Simulation summary

Task: estimate the r2SCAN+rVV10 result for Rb7O2BrCl2 in #44.
Answer: energy offset between the first and second valence bands 0.01 eV

Task: estimate the r2SCAN+rVV10 result for La2NiBi4 in P-4m2.
Answer: N(EF) including spin-orbit coupling 0.51 per eV per atom

Q: What does DFT (r2SCAN) give for Y4Ir3Cu in P4/mmm?
A: The Drude plasma frequency is 4.68 eV, the root mean square (RMS) electron velocity on the Fermi surface is 5.89 ×10⁵ m/s, the electrical resistivity times electron MFP is 14.4 ×10⁻¹⁶ Ω m², the lowest Drude plasma frequency is 4.51 eV, the largest intraband plasma frequency is 4.77 eV and the resistivity–mean free path product along the best axis is 13.7 ×10⁻¹⁶ Ω m².

Task: estimate the hybrid DFT (HSE06) result for Nd4Zr3TiO14 in #166 (remark: 4f levels left out).
Answer: calculated energy gap 4.90 eV

Task: estimate the r2SCAN+rVV10 result for Ag2HgSnSe4 in Pmn21.
Answer: imaginary part of the dielectric constant due to interband transitions at 3 eV 7.7 and imaginary part of the dielectric constant due to interband transitions at 5 eV 6.5

Task: estimate the r2SCAN+rVV10 result for K3La2ScS6 in #12.
Answer: electron density-of-states effective mass 1.3 m_e, NC (300 K) 3.9e+19 cm⁻³, splitting between the lowest and second-lowest conduction bands 0.21 eV, hole effective mass mp* 1.3 m_e, hole density-of-states effective mass 2.2 m_e and effective valence band density of states (300 K) 8.5e+19 cm⁻³

Task: estimate the r2SCAN+rVV10 shifted to the HSE06 gap result for Sr3Pb3SnS8 in #166.
Answer: calculated E_onset − Eg 1.24 eV, lowest photon energy with direct absorption coefficient α_dir ≥ 10 μm⁻¹ 3.86 eV, α_dir(589 nm) 0.15 per μm and η_max of an ideal 0.5 μm thick solar cell (direct transitions only) 7.4 %

Q: What does DFT (r2SCAN) give for La3Rh7Sn2 in #166?
A: The reflectance at a wavelength of 450 nm is 52 %, the reflectance at a wavelength of 550 nm is 59 %, the reflectance at a wavelength of 633 nm is 61 % and the reflectance at a wavelength of 650 nm is 62 %.

Q: What does DFT (r2SCAN) give for TiAu8Al2 in #12?
A: The mean Ti Bader volume is 10.2 Å3, the mean Au Bader volume is 21.4 Å3 and the mean Al Bader volume is 6.0 Å3.

Task: estimate the r2SCAN+rVV10 result for La4Bi2PS in Imma.
Answer: bandgap calculated with spin–orbit coupling (SOC) 0.00 eV

Q: What does DFT (r2SCAN) give for Zr2Ti3Al in #190?
A: The magnetization M is 0.00 μB/atom.

Task: estimate the DFT (r2SCAN) result for V3AlB4 in #47.
Answer: mean interband ε″ (800–2500 nm) 28